- SrBiCuSe₃ (P2₁/m, no. 11): HSE06 + SOC thermopower of the undoped material at 600 K assuming DOS-proportional scattering -685 uV/K, thermopower of the undoped material at 900 K assuming DOS-proportional scattering -438 uV/K
- ordered In₀.₂Ga₀.₈Sb (R3m, no. 160): HSE06 + SOC thermopower of the undoped material at room temperature assuming DOS-proportional scattering -407 uV/K, thermopower of the undoped material at 600 K assuming DOS-proportional scattering -207 uV/K, thermopower of the undoped material at 900 K assuming DOS-proportional scattering -148 uV/K
- Ba2LaAg5Se6 (C2/m): HSE06 + SOC thermopower of the undoped material at 900 K assuming DOS-proportional scattering -556 uV/K
- SrAu₂P₄ (Fddd, no. 70): HSE06 + SOC thermopower of the undoped material at room temperature assuming DOS-proportional scattering -252 uV/K, thermopower of the undoped material at 600 K assuming DOS-proportional scattering 58 uV/K, thermopower of the undoped material at 900 K assuming DOS-proportional scattering 142 uV/K